Calculations on a vacancy of C next to a vacancy of Si in 3C-SiC [F-43m] (3C polytype, charge -1, spin 1/2, about Cs symmetry, nucleus: C with 4 Si at 1.88 to 1.91 Å, 2.94 Å from the atom with the most spin) with HSE yield a ¹³C hyperfine A-tensor eigenvalue closest to zero of 11.9 MHz, a middle principal component of the carbon-13 HFC tensor (ordered by magnitude) of 12.2 MHz, a largest-magnitude principal value of the ¹³C hyperfine tensor of 22.1 MHz and a core-polarization correction to the ¹³C Fermi-contact hyperfine coupling of -3.21 MHz.